Computed values

C8H7CuIN3 in P-1, No. 2 | r²SCAN+rVV10 | elastic tensor component C45: -0.1 GPa | elastic tensor component C46: 2.1 GPa | elastic tensor component C56: 0.0 GPa
Sr2OsN4 in P21/m, No. 11 | r2SCAN | mean atoms-in-molecules (AIM) basin volume for Sr: 17.7 Å^3 | mean atoms-in-molecules (AIM) basin volume for Os: 12.9 Å^3 | mean atoms-in-molecules (AIM) basin volume for N: 18.1 Å^3
Sr3CoN3 in P63/m, No. 176 | r2SCAN | bulk modulus K: 62 GPa
VWCr in Cmcm, No. 63 | r2SCAN | EFG tensor eigenvalue V_zz for V: -0.48 ×10²¹ V/m² | η_Q(V): 0.42 | size of the V NMR quadrupolar coupling C_Q: 0.607 MHz | V NQR frequency ν_NQR (highest line): 0.128 MHz | EFG tensor eigenvalue V_zz for W: -3.33 ×10²¹ V/m² | η_Q(W): 0.45
CuC10N2H6I4Cl2 in P-1 | r²SCAN+rVV10 | average QTAIM charge of Cu: 1.01 e | average QTAIM charge of C: 0.14 e | average QTAIM charge of N: -1.31 e | average QTAIM charge of H: 0.11 e | average QTAIM charge of I: 0.20 e | average QTAIM charge of Cl: -0.63 e
KVBrCl4 in C2/m, No. 12 | r²SCAN+U+rVV10 (remark: Some of its fitted couplings may be false, so none of these values can be relied on) | mean V spin magnetic moment including the spin polarization it induces: 1 Bohr magnetons
Y3Rh4In in R-3m, No. 166 | r2SCAN | electronic density of states at the Fermi level N(E_F): 0.38 per eV per atom
RbLiPbCl4 in P21/m, No. 11 | HSE06 | theoretical minimum direct energy gap: 5.06 eV | theoretical E_gap with SO coupling: 4.38 eV | theoretical direct gap E_g,dir with spin-orbit coupling included: 4.43 eV